Relaxed structures from a DFT study of interstitial H near the interface of SiO2 on the polar faces of 4H-SiC (model 3)

They can include metastable forms and reference structures, such as a clean host or a free molecule. Learned potentials proposed many of the starting structures, and made any amorphous part.

A periodic cell (C91H9O62Si119, charge +1), relaxed in r2SCAN:
281
Lattice="11.0972 0 0 -0.4268 11.089 0 -0.2774 0.1456 26.3739" pbc="T T T"
C 4.121 4.498 0.593
C 3.27 7.487 0.581
C 0.036 0.054 0.741
C 8.03 0.79 0.663
C 5.027 1.526 0.689
C 1.956 2.185 0.743
C 10.126 3.013 0.72
C 7.134 3.767 0.665
C 1.151 5.222 0.735
C 5.506 9.647 0.668
C 9.294 5.968 0.785
C 6.309 6.711 0.751
C 0.33 8.174 0.783
C 8.506 8.985 0.812
C 2.413 10.411 0.836
Si 3.713 2.753 1.22
Si 9.769 1.263 1.262
Si 6.736 2.029 1.295
Si 0.723 3.498 1.323
Si 8.846 4.243 1.309
Si 5.847 4.982 1.29
Si 2.863 5.741 1.251
Si 8.025 7.205 1.332
Si 5.009 7.943 1.288
Si 4.187 10.885 1.271
Si -0.108 6.457 1.355
Si 2.026 8.659 1.363
Si 10.226 9.447 1.394
Si 7.17 10.186 1.359
Si 1.622 0.545 1.611
C 9.725 1.275 3.193
C 6.723 2.022 3.19
C 3.719 2.76 3.156
C 0.743 3.498 3.221
C 8.85 4.236 3.208
C 5.855 4.979 3.186
C 2.881 5.729 3.169
C -0.101 6.459 3.243
C 8.012 7.216 3.223
C 5.006 7.94 3.191
C 7.161 10.163 3.235
C 4.166 10.887 3.192
C 2.036 8.665 3.255
C 10.172 9.424 3.276
C 1.611 0.542 3.404
Si 6.298 0.298 3.838
Si 8.435 2.508 3.824
Si 5.433 3.255 3.806
Si 2.455 4 3.814
Si 10.56 4.736 3.847
Si 7.572 5.475 3.825
Si 4.58 6.214 3.819
Si 6.719 8.432 3.838
Si 3.341 1.047 3.873
Si 0.306 1.792 3.894
Si 1.607 6.942 3.859
Si 9.721 7.695 3.868
Si 3.74 9.167 3.85
Si 0.763 9.883 3.933
Si 8.875 10.651 3.861
C 6.297 0.293 5.739
C 8.432 2.51 5.731
C 5.439 3.254 5.716
C 2.459 3.997 5.726
C 10.566 4.738 5.747
C 7.573 5.474 5.729
C 4.584 6.214 5.725
C 6.717 8.427 5.741
C 3.325 1.042 5.767
C 0.314 1.784 5.78
C 1.608 6.947 5.758
C 9.714 7.692 5.766
C 3.737 9.17 5.754
C 0.756 9.895 5.811
C 8.864 10.645 5.761
Si 6.721 2.021 6.34
Si 8.858 4.242 6.346
Si 5.863 4.982 6.339
Si 1.605 0.547 6.389
Si 9.706 1.281 6.374
Si 3.738 2.771 6.358
Si 0.752 3.513 6.368
Si 2.884 5.718 6.364
Si -0.099 6.462 6.377
Si 8.002 7.198 6.361
Si 5.011 7.932 6.365
Si 2.038 8.665 6.399
Si 10.138 9.411 6.402
Si 7.152 10.147 6.365
Si 4.168 10.891 6.374
C 6.718 2.018 8.235
C 8.866 4.247 8.238
C 5.861 4.981 8.238
C 1.596 0.544 8.289
C 9.706 1.276 8.259
C 3.729 2.768 8.253
C 0.753 3.512 8.262
C 2.881 5.721 8.264
C -0.093 6.473 8.275
C 8.005 7.2 8.256
C 5.008 7.926 8.266
C 2.032 8.671 8.296
C 10.137 9.414 8.3
C 7.151 10.139 8.265
C 4.159 10.886 8.266
Si 7.153 3.75 8.832
Si 10.979 0.051 8.921
Si 7.999 0.781 8.864
Si 5.005 1.529 8.861
Si 2.023 2.274 8.887
Si 10.14 2.999 8.862
Si 4.152 4.49 8.877
Si 1.177 5.236 8.901
Si 9.297 5.98 8.873
Si 6.303 6.704 8.872
Si 3.302 7.435 8.919
Si 0.326 8.195 8.937
Si 8.437 8.912 8.919
Si 5.44 9.651 8.884
Si 2.452 10.397 8.909
C 10.141 2.989 10.744
C 7.162 3.753 10.713
C 10.965 0.059 10.839
C 7.987 0.771 10.758
C 4.995 1.53 10.763
C 2.009 2.273 10.796
C 4.147 4.486 10.79
C 1.174 5.239 10.809
C 9.317 5.988 10.761
C 6.311 6.702 10.774
C 3.294 7.429 10.838
C 8.444 8.902 10.844
C 5.436 9.642 10.777
C 2.448 10.403 10.812
C 0.332 8.214 10.863
Si 6.723 2.027 11.295
Si 8.893 4.253 11.297
Si 5.881 4.976 11.319
Si 1.586 0.544 11.428
Si 9.66 1.294 11.427
Si 3.707 2.758 11.37
Si 0.725 3.515 11.395
Si 8.024 7.155 11.445
Si 5.013 7.914 11.403
Si 7.143 10.131 11.4
Si 4.164 10.879 11.392
Si 2.864 5.703 11.476
Si -0.086 6.485 11.454
Si 2.043 8.694 11.496
Si 10.139 9.433 11.517
C 8.935 4.271 13.113
C 6.703 2.039 13.177
C 5.871 4.944 13.21
C 1.577 0.576 13.313
C 0.697 3.517 13.275
C 5.027 7.872 13.281
C 7.128 10.116 13.278
C 4.185 10.881 13.281
C 9.593 1.31 13.358
C 3.684 2.747 13.367
C 2.866 5.672 13.447
C -0.055 6.504 13.37
C 8.021 7.101 13.38
C 2.079 8.723 13.44
Si 5.409 3.235 13.537
C 10.141 9.462 13.486
Si 6.309 0.322 13.812
Si 0.226 1.797 13.841
Si 3.317 0.984 13.901
Si 8.332 2.702 13.894
Si 10.543 4.782 13.878
Si 7.6 5.258 13.921
Si 4.622 6.146 13.905
Si 6.737 8.351 13.866
Si 2.345 3.926 14.032
Si 9.717 7.684 14.025
Si 3.851 9.155 13.984
Si 8.77 10.666 14.014
Si 1.647 7.001 14.051
Si 0.792 9.985 14.078
C 7.628 3.86 15.328
O 6.449 0.572 15.416
O 3.405 0.867 15.523
O 0.08 1.869 15.451
O 10.337 4.886 15.514
O 4.885 5.949 15.5
H 9.711 7.645 15.507
O 6.71 8.262 15.489
O 4.235 9.15 15.612
O 8.457 10.688 15.646
O 2.058 3.614 15.658
H 6.647 3.569 15.736
O 1.766 7.177 15.688
O 1.019 10.246 15.717
H 8.247 4.03 16.201
Si 1.008 2.641 16.523
Si 5.559 8.758 16.521
Si 7.119 11.117 16.483
Si 2.405 0.171 16.601
Si 10.569 4.908 17.119
Si 4.748 6.055 17.104
O 1.7 1.444 17.337
Si 1.898 6.764 17.255
O 6.307 9.965 17.301
O 7.923 1.227 17.47
O -0.004 3.425 17.507
O 3.214 5.88 17.503
O 5.236 7.544 17.533
O 0.663 5.841 17.578
O 5.559 4.857 17.791
O 2.757 10.547 17.803
O 9.357 5.534 17.995
O 1.859 7.884 18.412
Si 7.634 1.681 18.979
O 7.087 3.199 19.032
Si 5.765 4.11 19.215
Si 9.646 6.293 19.438
O 10.534 7.668 19.411
Si 2.614 10.547 19.424
O 4.504 3.178 19.614
O 6.553 0.695 19.691
Si 0.934 8.242 19.716
O 9.033 1.602 19.785
O 1.184 9.852 19.825
O 3.864 9.63 19.911
O 3.097 0.956 20.047
O 8.191 6.695 19.991
O 5.996 5.241 20.339
O 10.427 5.183 20.338
O 5.903 7.891 20.51
Si 3.876 2.195 20.755
Si 6.794 6.574 20.788
Si 4.799 8.95 21.046
O 1.379 7.638 21.16
Si 6.302 0.615 21.307
Si 9.082 1.695 21.395
O 5.051 1.561 21.674
O 2.945 3.069 21.735
O 9.439 3.197 21.824
Si 10.375 4.507 21.808
O 5.601 10.175 21.76
O 10.148 0.658 22.009
O 7.629 1.249 21.984
O 3.829 8.147 22.047
O 2.818 5.714 22.083
Si 2.486 7.288 22.293
O 0.716 4.157 22.422
O 7.133 6.401 22.364
Si 2.316 4.268 22.611
O 9.666 5.581 22.765
O 8.736 9.637 23.252
Si 8.277 6.002 23.426
Si 9.506 11.053 23.445
O 2.02 7.604 23.851
O -0.123 11.005 24.115
O 2.718 4.194 24.195
O 8.675 7.279 24.316
Si 8.059 8.74 24.418
O 9.038 0.835 24.463
O 7.793 4.901 24.479
O 6.452 8.613 24.519
O 5.292 4.151 24.596
O 7.138 2.428 24.658
O 3.96 9.12 24.681
O 5.967 11.101 24.657
O 4.081 6.415 24.753
Si 3.168 7.739 25.043
Si 3.924 4.83 25.096
Si 7.597 0.992 25.182
Si 6.768 3.882 25.182
Si 5.388 9.675 25.184
Si 0.825 0.389 25.557
O 1.363 1.965 25.697
O 8.539 9.443 25.788
O 1.748 10.546 25.785
H 4.757 1.653 25.963
H 9.882 3.182 25.995
H 0.819 5.361 26.009
H 6.05 6.856 26.029
H 9.051 6.13 26.069
H 0.053 8.332 26.058

A periodic cell (C91H9O62Si119, net moment 1 μB), relaxed in r2SCAN:
281
Lattice="11.0972 0 0 -0.4268 11.089 0 -0.2774 0.1456 26.3739" pbc="T T T"
C 4.119 4.504 0.595
C 3.27 7.492 0.577
C 0.034 0.06 0.735
C 8.028 0.796 0.658
C 5.025 1.533 0.686
C 1.955 2.192 0.739
C 10.125 3.02 0.715
C 7.13 3.771 0.666
C 1.15 5.229 0.732
C 6.308 6.716 0.746
C 5.505 9.652 0.663
C 9.294 5.975 0.779
C 0.329 8.18 0.778
C 8.506 8.99 0.807
C 2.411 10.417 0.829
Si 3.711 2.76 1.223
Si 9.768 1.271 1.261
Si 6.733 2.034 1.297
Si 0.722 3.505 1.323
Si 8.844 4.25 1.308
Si 5.845 4.989 1.293
Si 2.861 5.747 1.254
Si 8.025 7.211 1.33
Si 5.008 7.948 1.287
Si 4.185 10.892 1.269
Si -0.109 6.463 1.356
Si 2.025 8.664 1.361
Si 10.225 9.453 1.393
Si 7.17 10.191 1.355
Si 1.621 0.552 1.607
C 9.726 1.284 3.187
C 6.723 2.029 3.187
C 3.718 2.768 3.153
C 0.743 3.506 3.217
C 8.851 4.244 3.204
C 5.855 4.987 3.183
C 2.881 5.737 3.167
C -0.101 6.466 3.24
C 8.013 7.223 3.217
C 5.006 7.947 3.185
C 2.036 8.671 3.249
C 7.162 10.17 3.228
C 4.165 10.895 3.186
C 10.174 9.432 3.271
C 1.611 0.55 3.397
Si 6.297 0.306 3.835
Si 8.435 2.516 3.825
Si 5.433 3.263 3.808
Si 2.454 4.008 3.818
Si 7.573 5.481 3.826
Si 4.58 6.221 3.821
Si 6.72 8.438 3.836
Si 3.74 9.174 3.848
Si 3.341 1.055 3.873
Si 0.308 1.8 3.894
Si 10.561 4.742 3.851
Si 1.607 6.949 3.862
Si 9.722 7.702 3.868
Si 0.765 9.893 3.932
Si 8.877 10.66 3.86
C 6.297 0.303 5.728
C 8.433 2.518 5.725
C 5.439 3.263 5.71
C 2.457 4.006 5.726
C 10.568 4.745 5.747
C 7.575 5.48 5.725
C 4.584 6.221 5.721
C 6.72 8.432 5.731
C 3.738 9.178 5.745
C 3.327 1.053 5.762
C 0.319 1.795 5.775
C 1.609 6.955 5.757
C 9.717 7.701 5.76
C 0.762 9.908 5.804
C 8.868 10.656 5.752
Si 6.72 2.03 6.342
Si 5.863 4.989 6.343
Si 1.61 0.56 6.395
Si 9.712 1.294 6.375
Si 3.738 2.782 6.364
Si 0.753 3.52 6.382
Si 8.86 4.248 6.352
Si 2.886 5.725 6.372
Si -0.099 6.47 6.383
Si 8.005 7.204 6.362
Si 5.012 7.94 6.363
Si 2.04 8.675 6.401
Si 10.145 9.423 6.397
Si 7.153 10.156 6.354
Si 4.169 10.899 6.372
C 6.717 2.028 8.227
C 3.731 2.783 8.249
C 8.866 4.253 8.236
C 5.862 4.989 8.232
C 8.012 7.206 8.249
C 7.152 10.149 8.236
C 1.605 0.562 8.289
C 9.716 1.292 8.252
C 0.755 3.519 8.276
C 2.884 5.726 8.268
C -0.093 6.478 8.276
C 5.008 7.935 8.253
C 2.033 8.679 8.29
C 10.149 9.429 8.284
C 4.159 10.895 8.253
Si 8.008 0.789 8.845
Si 7.154 3.763 8.842
Si 10.989 0.067 8.92
Si 4.997 1.539 8.861
Si 2.037 2.29 8.917
Si 10.137 3.016 8.886
Si 4.159 4.496 8.899
Si 1.18 5.244 8.914
Si 9.298 5.977 8.884
Si 6.303 6.711 8.868
Si 3.304 7.443 8.919
Si 0.327 8.201 8.937
Si 8.445 8.932 8.89
Si 5.442 9.661 8.872
Si 2.454 10.406 8.91
C 8.002 0.777 10.711
C 4.982 1.533 10.74
C 7.157 3.76 10.712
C -0.115 0.08 10.83
C 2.04 2.298 10.827
C 10.132 3.012 10.778
C 4.159 4.497 10.807
C 1.175 5.247 10.815
C 9.312 5.979 10.776
C 6.313 6.712 10.751
C 3.293 7.436 10.829
C 8.461 8.936 10.784
C 5.439 9.651 10.756
C 2.446 10.408 10.806
C 0.331 8.214 10.86
Si 6.713 2.016 11.253
Si 1.603 0.568 11.437
Si 9.66 1.3 11.421
Si 0.734 3.525 11.421
Si 8.857 4.254 11.372
Si 5.89 4.983 11.364
Si 8.03 7.207 11.377
Si 5.018 7.92 11.386
Si 7.155 10.149 11.358
Si 4.163 10.889 11.381
Si 3.758 2.78 11.468
Si 2.87 5.707 11.482
Si -0.09 6.482 11.466
Si 2.044 8.698 11.493
Si 10.148 9.453 11.495
C 6.701 1.974 13.045
C 8.85 4.275 13.242
C 5.907 4.981 13.222
C 8.048 7.22 13.242
C 7.142 10.129 13.228
C 1.602 0.6 13.322
C 9.604 1.311 13.345
C 0.702 3.529 13.301
C 5.025 7.881 13.258
C 4.179 10.875 13.264
C 3.793 2.781 13.447
C 2.864 5.68 13.44
C -0.071 6.493 13.387
C 2.074 8.721 13.435
C 10.161 9.485 13.46
Si 6.313 0.319 13.748
Si 0.231 1.805 13.846
Si 6.74 8.389 13.801
Si 3.358 1.023 13.915
Si 8.24 2.608 13.876
Si 5.647 3.242 13.902
Si 10.51 4.767 13.921
Si 7.59 5.51 13.876
Si 4.63 6.14 13.886
Si 2.388 3.917 14.05
Si 1.643 6.995 14.048
Si 9.712 7.719 13.978
Si 3.85 9.156 13.966
Si 8.776 10.671 13.98
Si 0.807 10.003 14.065
C 7.001 3.117 15.259
O 6.42 0.463 15.374
H 7.605 5.585 15.35
O 6.713 8.265 15.427
O 3.426 0.839 15.538
O 0.079 1.875 15.46
O 4.795 5.943 15.497
H 9.631 7.66 15.459
O 10.276 4.834 15.555
O 4.224 9.12 15.6
O 8.462 10.676 15.616
O 2.054 3.631 15.685
O 1.758 7.169 15.691
O 1.014 10.243 15.713
H 7.058 3.337 16.316
Si 7.109 11.071 16.442
Si 1.012 2.643 16.53
Si 5.566 8.726 16.478
Si 2.405 0.162 16.594
Si 10.538 4.878 17.143
Si 4.714 6.041 17.093
O 1.705 1.437 17.337
Si 1.87 6.757 17.255
O 6.321 9.915 17.283
O 7.9 1.166 17.46
O 0.012 3.414 17.543
O 3.189 5.891 17.549
O 5.254 7.518 17.505
O 0.615 5.855 17.572
O 5.521 4.84 17.789
O 2.736 10.531 17.812
O 9.332 5.491 18.041
O 1.824 7.884 18.413
Si 7.601 1.637 18.954
O 7.046 3.154 18.997
Si 5.741 4.087 19.201
O 10.509 7.664 19.428
Si 2.591 10.534 19.426
Si 9.636 6.28 19.455
O 4.481 3.167 19.632
O 6.526 0.661 19.691
Si 0.911 8.236 19.718
O 8.999 1.579 19.772
O 1.16 9.847 19.84
O 3.837 9.613 19.924
O 8.187 6.687 20.021
O 3.077 0.94 20.062
O 6.004 5.206 20.334
O 10.436 5.189 20.367
O 5.879 7.862 20.507
Si 3.858 2.178 20.766
Si 6.779 6.55 20.787
Si 4.78 8.926 21.043
O 1.361 7.634 21.165
Si 6.283 0.589 21.306
Si 9.057 1.683 21.378
O 5.034 1.537 21.681
O 2.931 3.048 21.756
O 9.408 3.187 21.803
Si 10.358 4.488 21.82
O 5.586 10.148 21.762
O 10.137 0.664 22
O 7.612 1.224 21.98
O 3.819 8.117 22.05
O 2.779 5.696 22.088
Si 2.465 7.275 22.295
O 0.691 4.119 22.447
O 7.107 6.384 22.369
Si 2.293 4.248 22.624
O 9.645 5.551 22.786
O 8.736 9.645 23.247
Si 8.257 6 23.428
Si 9.503 11.062 23.438
O 2.011 7.6 23.855
O -0.125 11.019 24.107
O 2.703 4.19 24.207
O 8.671 7.286 24.297
Si 8.058 8.747 24.412
O 9.033 0.839 24.458
O 7.765 4.922 24.499
O 6.451 8.622 24.514
O 5.276 4.136 24.599
O 7.143 2.437 24.652
O 4.076 6.411 24.747
O 3.959 9.118 24.675
O 5.962 11.109 24.654
Si 3.166 7.738 25.042
Si 3.915 4.828 25.101
Si 7.593 0.999 25.179
Si 6.755 3.883 25.189
Si 5.384 9.681 25.181
Si 0.822 0.396 25.554
O 1.362 1.971 25.692
O 8.541 9.444 25.781
O 1.745 10.552 25.777
H 4.754 1.662 25.961
H 9.881 3.19 25.99
H 0.819 5.369 26.007
H 6.05 6.859 26.025
H 9.053 6.135 26.065
H 0.051 8.336 26.054

A periodic cell (C91H9O62Si119, charge -1), relaxed in r2SCAN:
281
Lattice="11.0972 0 0 -0.4268 11.089 0 -0.2774 0.1456 26.3739" pbc="T T T"
C 4.117 4.502 0.595
C 3.268 7.489 0.575
C 0.033 0.058 0.734
C 8.027 0.794 0.658
C 5.024 1.531 0.686
C 1.954 2.189 0.739
C 10.124 3.018 0.715
C 7.128 3.769 0.667
C 1.149 5.226 0.732
C 6.308 6.714 0.745
C 5.504 9.65 0.662
C 9.293 5.972 0.778
C 0.328 8.178 0.778
C 8.505 8.988 0.806
C 2.41 10.415 0.827
Si 3.71 2.757 1.226
Si 9.767 1.269 1.264
Si 6.732 2.032 1.3
Si 0.721 3.503 1.325
Si 8.843 4.248 1.311
Si 5.844 4.987 1.296
Si 2.86 5.745 1.256
Si 8.024 7.209 1.332
Si 5.008 7.946 1.289
Si 4.184 10.889 1.271
Si -0.11 6.461 1.358
Si 2.024 8.662 1.363
Si 10.224 9.451 1.395
Si 7.169 10.19 1.358
Si 1.62 0.549 1.608
C 9.726 1.281 3.186
C 6.722 2.026 3.186
C 3.717 2.766 3.153
C 0.742 3.503 3.216
C 8.85 4.241 3.203
C 5.854 4.985 3.182
C 2.88 5.734 3.167
C -0.101 6.463 3.239
C 8.012 7.22 3.215
C 5.005 7.944 3.184
C 2.036 8.669 3.247
C 7.161 10.168 3.227
C 4.164 10.892 3.184
C 10.173 9.43 3.27
C 1.61 0.548 3.396
Si 6.296 0.303 3.839
Si 8.435 2.514 3.829
Si 5.432 3.26 3.813
Si 2.454 4.005 3.822
Si 7.572 5.479 3.83
Si 4.579 6.219 3.825
Si 6.719 8.435 3.839
Si 3.34 1.053 3.877
Si 0.307 1.798 3.898
Si 10.561 4.74 3.854
Si 1.607 6.947 3.865
Si 9.722 7.699 3.871
Si 3.739 9.172 3.852
Si 0.765 9.89 3.935
Si 8.876 10.658 3.863
C 6.297 0.301 5.728
C 8.433 2.516 5.724
C 5.438 3.26 5.709
C 2.457 4.004 5.725
C 10.568 4.742 5.746
C 7.574 5.478 5.723
C 4.584 6.218 5.72
C 6.719 8.43 5.729
C 3.738 9.176 5.744
C 3.327 1.051 5.76
C 0.319 1.792 5.774
C 1.609 6.952 5.756
C 9.717 7.698 5.758
C 0.762 9.905 5.803
C 8.868 10.653 5.751
Si 6.72 2.029 6.349
Si 1.61 0.557 6.401
Si 9.712 1.291 6.381
Si 3.739 2.779 6.37
Si 0.753 3.517 6.388
Si 8.86 4.245 6.358
Si 5.863 4.986 6.35
Si 2.886 5.722 6.378
Si -0.099 6.467 6.389
Si 8.005 7.202 6.367
Si 5.012 7.938 6.368
Si 2.04 8.672 6.406
Si 10.144 9.419 6.402
Si 7.152 10.154 6.36
Si 4.169 10.897 6.377
C 6.718 2.027 8.227
C 3.731 2.779 8.248
C 8.867 4.25 8.234
C 5.862 4.986 8.232
C 8.012 7.203 8.245
C 7.152 10.147 8.235
C 1.605 0.558 8.287
C 9.717 1.289 8.251
C 0.755 3.516 8.274
C 2.885 5.723 8.267
C -0.092 6.475 8.274
C 5.008 7.933 8.251
C 2.034 8.675 8.289
C 10.149 9.425 8.282
C 4.16 10.893 8.252
Si 10.988 0.063 8.926
Si 8.008 0.787 8.854
Si 4.999 1.538 8.871
Si 2.039 2.287 8.924
Si 10.137 3.013 8.893
Si 7.155 3.762 8.854
Si 4.16 4.492 8.908
Si 1.18 5.24 8.92
Si 9.297 5.975 8.891
Si 6.303 6.708 8.876
Si 3.304 7.439 8.925
Si 0.327 8.198 8.943
Si 8.445 8.927 8.898
Si 5.443 9.658 8.877
Si 2.454 10.403 8.915
C 8.002 0.776 10.711
C 4.986 1.532 10.742
C 7.16 3.764 10.717
C 6.312 6.71 10.748
C -0.115 0.074 10.826
C 2.042 2.293 10.824
C 10.133 3.007 10.776
C 4.16 4.493 10.807
C 1.176 5.243 10.813
C 9.312 5.979 10.77
C 3.294 7.433 10.829
C 8.46 8.928 10.782
C 5.44 9.649 10.755
C 2.448 10.404 10.804
C 0.332 8.21 10.858
Si 6.717 2.02 11.274
Si 1.602 0.563 11.44
Si 9.659 1.297 11.434
Si 0.735 3.518 11.425
Si 8.863 4.255 11.388
Si 5.889 4.985 11.383
Si 8.027 7.195 11.399
Si 5.021 7.917 11.392
Si 7.158 10.147 11.363
Si 4.166 10.889 11.385
Si 3.762 2.777 11.487
Si 2.872 5.701 11.488
Si -0.093 6.478 11.468
Si 2.044 8.695 11.496
Si 10.145 9.447 11.5
C 6.706 1.976 13.055
C 8.884 4.269 13.236
C 5.882 4.986 13.222
C 8.036 7.18 13.246
C 7.142 10.121 13.223
C 1.601 0.589 13.32
C 9.607 1.303 13.339
C 0.711 3.52 13.3
C 5.023 7.885 13.259
C 4.177 10.873 13.26
C 3.794 2.774 13.444
C 2.859 5.677 13.439
C -0.069 6.492 13.381
C 2.075 8.717 13.437
C 10.156 9.472 13.459
Si 6.316 0.323 13.747
Si 0.224 1.796 13.838
Si 6.751 8.37 13.796
Si 3.36 1.025 13.908
Si 8.221 2.631 13.933
Si 10.519 4.763 13.907
Si 4.629 6.14 13.877
Si 5.693 3.249 13.968
Si 2.397 3.904 14.043
Si 7.569 5.399 13.972
Si 1.638 6.99 14.042
Si 9.69 7.698 13.97
Si 3.854 9.158 13.967
Si 8.774 10.672 13.973
Si 0.799 9.995 14.06
C 7.056 3.267 15.216
O 6.38 0.387 15.373
H 7.671 5.78 15.392
O 6.711 8.282 15.425
O 3.418 0.833 15.533
O 0.089 1.865 15.456
O 10.312 4.842 15.549
O 4.779 5.961 15.496
H 9.634 7.65 15.453
O 4.214 9.114 15.606
O 8.459 10.685 15.611
O 2.06 3.628 15.686
O 1.743 7.156 15.691
O 1.006 10.234 15.713
H 7.177 3.702 16.194
Si 7.098 11.075 16.429
Si 1.017 2.639 16.521
Si 5.569 8.741 16.475
Si 2.397 0.158 16.584
Si 10.55 4.873 17.134
Si 4.716 6.057 17.087
O 1.703 1.432 17.338
Si 1.867 6.754 17.252
O 6.333 9.915 17.299
O 7.889 1.167 17.456
O 0.019 3.409 17.541
O 5.258 7.53 17.507
O 0.621 5.848 17.601
O 3.193 5.906 17.561
O 5.519 4.861 17.798
O 2.728 10.529 17.809
O 9.339 5.483 18.036
O 1.814 7.891 18.407
Si 7.591 1.643 18.939
O 7.043 3.162 19.022
Si 5.736 4.094 19.195
Si 9.637 6.274 19.443
O 10.503 7.664 19.437
Si 2.584 10.534 19.418
O 4.474 3.174 19.631
O 6.516 0.67 19.689
Si 0.907 8.237 19.712
O 8.988 1.577 19.767
O 1.156 9.847 19.846
O 3.829 9.612 19.925
O 8.186 6.676 20.015
O 3.075 0.938 20.064
O 5.992 5.208 20.343
O 10.434 5.19 20.372
O 5.885 7.868 20.508
Si 3.856 2.18 20.76
Si 6.777 6.549 20.779
Si 4.78 8.929 21.036
O 1.363 7.634 21.162
Si 6.277 0.594 21.299
Si 9.048 1.681 21.369
O 5.031 1.544 21.683
O 2.927 3.046 21.756
O 9.406 3.183 21.803
Si 10.354 4.485 21.818
O 5.579 10.153 21.76
O 10.132 0.664 21.996
O 7.608 1.221 21.982
O 3.823 8.114 22.047
O 2.778 5.694 22.088
Si 2.467 7.275 22.288
O 0.688 4.118 22.448
O 7.109 6.389 22.364
Si 2.29 4.246 22.621
O 9.643 5.541 22.795
O 8.736 9.645 23.246
Si 8.253 6 23.426
Si 9.5 11.065 23.434
O 2.014 7.599 23.852
O -0.128 11.022 24.105
O 2.7 4.19 24.206
O 8.672 7.286 24.293
Si 8.058 8.746 24.41
O 9.031 0.838 24.458
O 7.752 4.928 24.499
O 6.451 8.622 24.512
O 5.271 4.127 24.601
O 7.146 2.439 24.652
O 4.076 6.407 24.746
O 3.96 9.115 24.674
O 5.96 11.109 24.655
Si 3.167 7.734 25.041
Si 3.912 4.825 25.102
Si 7.592 0.999 25.181
Si 6.751 3.882 25.191
Si 5.384 9.679 25.182
Si 0.819 0.395 25.554
O 1.36 1.97 25.691
O 8.541 9.442 25.779
O 1.743 10.551 25.774
H 4.753 1.66 25.961
H 9.88 3.188 25.99
H 0.818 5.367 26.006
H 6.049 6.857 26.024
H 9.052 6.133 26.064
H 0.049 8.334 26.054
